Within HSE06, the fluorine-vacancy pair (F$_\text{O}$–V$_\text{O}$) in zircon (ZrSiO$_4$) (in the lowest form on its migration path) (remark: a rival form or path lies close; not checked against measurements) is found to have a lowest principal value of the elastic dipole (positive if it expands the crystal) (charge +1, Fermi level at the valence band top) of -8.0 eV, a middle principal value of the elastic dipole (positive if it expands the crystal) (charge +1, Fermi level at the valence band top) of -3.6 eV and a highest principal value of the elastic dipole (positive if it expands the crystal) (charge +1, Fermi level at the valence band top) of 0.0 eV.
heavily doped AlSb (F-43m) with 1.56% substitution of Al by Mg ([Mg] = 2.7×10²⁰ cm⁻³) (periodic array of neutral dopants, at the undoped r2SCAN+rVV10 lattice, no spin-orbit coupling) was studied in LAK on r²SCAN geometries (remark: the same calculation in HSE06 missed its lab check), where its optical effective mass (undoped host with as many holes in rigid bands) equals 0.405 m_e and its unscreened plasma energy (undoped host with as many holes in rigid bands) equals 0.954 eV.